First-principles data

With HSE06, we obtain for ZrTeS4 (space group No. 12) a calculated layer band gap of 1.79 eV.

With r²SCAN, we obtain for the (110) surface plane of half-Heusler ErAuSn (space group No. 216) (ErAuSn termination above ErAuSn) (remark: 4f levels left out) a tensile surface stress averaged over directions of 1.3 N/m.

With r²SCAN with HSE06 band edges, we obtain for Sn_i in pyrite-type SnO2 (space group No. 205) a unpaired electrons (charge +4) of 0.00, a unpaired electrons (charge +3) of 1 and a unpaired electrons (charge +2) of 0.00.

Calculations on interstitial Ni (Ni_i) diffusion in GaP (neutral) with r²SCAN yield a migration barrier (in all three dimensions) of 0.66 eV.

Calculations on V_Si in SrMg3SiN4 (space group No. 88) with r²SCAN with HSE06 band edges yield a unpaired electrons (charge +4) of 0.00, a unpaired electrons (charge +3) of 1, a unpaired electrons (charge +2) of 0.00, a unpaired electrons (charge +1) of 1, a unpaired electrons (charge 0) of 0.00 and a unpaired electrons (charge -1) of 3.

Calculations on the (101) surface plane of Nb4NiSi (space group No. 124) (2 Nb termination above NiSi) with r²SCAN yield an outer atoms move out from slab middle (Nb) of -0.21 Å.

Calculations on the (001) surface plane of BaTeO4 (space group No. 14) (O termination above Ba) with r²SCAN yield an outer atoms move out from slab middle (O) of 0.03 Å.

Calculations on Bi_i in rhombohedral BiI3 with DD-RSH-CAM (remark: further charges may be stable) yield a transition level above valence band (+3/-1) of 2.06 eV and a transition level below conduction band (+3/-1) of 1.45 eV.

Calculations on H_i in Na2Ga2GeO6 (space group No. 12) (at the allowed chemical potentials that minimize its formation energy) with r²SCAN with HSE06 band edges (remark: further charges may be stable) yield a formation energy with Fermi level in mid gap of 0.50 eV.

Calculations on the random-alloy phase of W0.75Mo0.25B (space group No. 141) with r²SCAN yield a mixing energy of -5.0 meV/atom, an interaction parameter of -0.054 eV per shared site, a density of 13.89 g/cm³ and a volume above Vegard's law of 0.0 %.

Calculations on the (Bi_Ge–H_i) defect complex in Ge with r²SCAN yield a binding energy (positive if they attract) (Bi_Ge(+1) + H_i(-1) → Bi_Ge–H_i(0)) of 1.06 eV.

With HSE06, we obtain for the (100) surface plane of NaCl (NaCl termination above NaCl, from the bulk band edges) an electron affinity of 1.01 eV. Experiment gives NaCl (Fm-3m) an electron affinity of 0.5 eV (single crystal, from Ag vacuum threshold minus Ag contact barrier, internal photoemission threshold).